DFT results

Task: estimate the r2SCAN+rVV10 with HSE06 band edges result for Pm-3m Sr3SnO(111) on R-3m YOF(0001) (remark: this method failed a lab check: a barrier's change between two metals on one substrate).
Answer: electron barrier 1.12 eV and hole barrier 5.54 eV

Q: What does HSE give for Co in place of Ti at the interface of TiC(111) on 4H-SiC(0001) (3.05×10¹⁴ per cm²) (remark: the cell has a built-in field; a lone dopant may differ; an idealized interface; the same calculation in r2SCAN failed its lab check on Si and Ge)?
A: The electron barrier is 0.94 eV and the hole barrier is 2.20 eV.